Q: What does DFT-PBEsol give for the monoclinic AuV (010) surface in P2_1/m, #11 (4.1 Å thick)?
A: The vacuum work function is 4.49 eV.

Q: What does HSE03+SOC give for a (10-10) film of Co3Nb2Sn (~9 Å thick, indexed on the ordered crystal's axes, outermost Co replaced by Pt)?
A: The D(E) averaged from about 0.2 eV below to about 0.2 eV above E_F is 0.713 states/eV per atom.

Task: estimate the PBEsol+D3 result for the orthorhombic CsGaHg2Te4 (001) surface in I222, #23 (4.7 Å thick).
Answer: computed minimum direct band gap 2.003 eV

Q: What does DFT-HSE06 give for a (100) film of Au7Pd5 (thickness ≈ 13 Å, indexed as {10-12} in the underlying hexagonal cell, Ni substituted for the outermost Au)?
A: The D(E) averaged from about 0.2 eV below to about 0.2 eV above E_F is 0.303 states/eV per atom, the spin polarization ratio near the Fermi energy is -5.94 % and the largest local magnetic moment (spin contribution) is 1.037 μB.

Task: estimate the DFT-HSE06 result for the trigonal Au2SrYZn2 (11-20) surface in P-3m1, #164 (6.8 Å thick) (remark: doubtful).
Answer: D(E) averaged from about 0.2 eV below to about 0.2 eV above E_F 0.715 states/eV per atom

Task: estimate the HSE12s result for tetragonal GeN8Y6Zn in P-42m, #111.
Answer: computed largest gap near E_F 1.571 eV and computed HOMO-LUMO gap 1.571 eV

Q: What does DFT (LDA) give for cubic ClI3K4 in Pm-3m, #221?
A: The longitudinal sound speed in the polycrystalline material is 2.942 km/s, the speed of sound (shear waves, polycrystal) is 1.579 km/s and the elastic Debye temperature θ_D is 157.2 K.

Task: estimate the DFT-r2SCAN result for tetragonal CdMg2Se5Zn2 in I-4m2, #119.
Answer: reciprocal of the direction-averaged inverse hole effective mass 0.449 m_e